Simulation summary

Calculations on Ar_i in cobalt disilicide (space group Fm-3m) (minimum-energy configuration, Ar_Co plus kicked-out Co, Ar coordination 8 Si + 1 Co, off-lattice host Co) with DFT (r2SCAN) yield a nearest Ar–Si separation of 2.63 Å, a nearest Ar–Co separation of 2.95 Å and an off-center displacement of Ar from the vacancy at the nearest ideal Co site of 0.34 Å.